r2SCAN+rVV10 gives Ca4YTe5 (calcium yttrium telluride) (space group I4/mmm, no. 139) a plasma frequency of 2.31 eV, an rms electron group velocity at E_F of 5.82 ×10⁵ m/s, a resistivity–mean free path product (ρλ) of 56.3 ×10⁻¹⁶ Ω m², a min. plasma freq. of 0.78 eV, a largest principal value of ω_p of 2.77 eV and a ρ_0λ along the best axis of 39.7 ×10⁻¹⁶ Ω m².
DFT-r2SCAN predicts that RuIn2 intermetallic (space group P4/mmm, no. 123) has an imaginary part of the interband dielectric function at 3 eV of 6.2 and an imaginary part of the interband dielectric function at 5 eV of 13.
DFT-r2SCAN gives Ba9Pb3N2 (space group P-3m1) a N 2p orbital occupancy per atom of 4.7 and a centre of gravity of the occupied N 2p states with respect to the Fermi energy of -2.29 eV.
DFT-r2SCAN gives Y2NiAl8 intermetallic (space group P4/mmm, no. 123) a Re ε_r at 633 nm wavelength of 6.2 and an ε″(633 nm) of 26.
DFT-r2SCAN predicts that CaScZn2 intermetallic (space group P4/mmm, no. 123) has a Fermi-level density of states of 0.59 per eV per atom.
DFT-r2SCAN gives LiVMoO6 (lithium vanadium molybdenum oxide) (space group Cm, no. 8) a ΔH_f of -2.32 eV/atom.
DFT-r2SCAN predicts that Cu7Ag intermetallic (space group P4/mmm, no. 123) has a nearest-neighbour spacing d(Cu–Cu) of 2.52 Å and a minimum copper–silver bond distance d_min of 2.59 Å.
r2SCAN+rVV10 gives Rb2CsOCl (space group Amm2, no. 38) an avg. Bader vol. (Cs) of 38.1 Å^3, an avg. Bader vol. (Rb) of 28.9 Å^3, an avg. Bader vol. (O) of 21.0 Å^3 and an avg. Bader vol. (Cl) of 39.9 Å^3.
DFT-r2SCAN predicts that Zr2NiAl8 intermetallic (space group P4/mmm, no. 123) has a minimum nickel–aluminum bond distance d_min of 2.43 Å, a nearest-neighbour spacing d(Al–Al) of 2.63 Å and a minimum zirconium–aluminum bond distance d_min of 2.86 Å.
r2SCAN+rVV10 predicts that Cu2BaP2Se6 (space group P-1, no. 2) has a mean Bader charge on barium atoms of 1.51 e, a mean Bader charge on copper atoms of 0.36 e, a mean Bader charge on phosphorus atoms of 0.40 e and a mean Bader charge on selenium atoms of -0.50 e.
r2SCAN+rVV10 gives Sr2La4Bi3N2 (strontium lanthanum bismuth nitride) (space group I4/mmm, no. 139) a plasma frequency of 1.77 eV, an rms electron group velocity at E_F of 3.55 ×10⁵ m/s, a resistivity–mean free path product (ρλ) of 59.8 ×10⁻¹⁶ Ω m², a min. plasma freq. of 0.47 eV, a largest principal value of ω_p of 2.14 eV and a ρ_0λ along the best axis of 40.8 ×10⁻¹⁶ Ω m².
DFT-r2SCAN predicts that MgPtGe2 (magnesium platinum germanide) (space group Cmcm, no. 63) has an abs(C_Q) for Ge of 23.7 MHz and a highest Ge NQR frequency of 3.94 MHz.